DFT results

Q: What does RPBE give for C diffusion along the coincidence interface of Mo(110) with Ta-terminated WC-type TaN(0001) (matched at 15:14 surface cells, rotated by 0.4°, TaN strained by 1.4% and -0.7%) (remark: the same calculation in r2SCAN missed its lab check; an idealized interface)?
A: The ΔE for moving the solute from its most stable bulk Mo site to the segregation site (negative = downhill) is -1.99 eV.

Q: What does PBEsol give for S transport along the coincidence interface of Mo(110) with TiN(111), Ti-terminated (14:13 heterointerface supercell, azimuthal angle 0.8°, misfit strain of 0.2% and -2.7% accommodated in TiN) (remark: the same calculation in r2SCAN missed its lab check; an idealized interface)?
A: The ΔE for moving the solute from its most stable bulk Mo site to the segregation site (negative = downhill) is -1.18 eV.

Q: What does RPBE give for H diffusion along the coincident-site Mo(110)/Si3N4(0001) heterointerface (β-Si3N4) (15:2 heterointerface supercell, azimuthal angle 19.5°, misfit strain of 3.6% and 1.5% accommodated in Si3N4) (remark: the same calculation in r2SCAN missed its lab check; an idealized interface)?
A: The ΔE for moving the solute from its most stable bulk Mo site to the segregation site (negative = downhill) is -1.03 eV.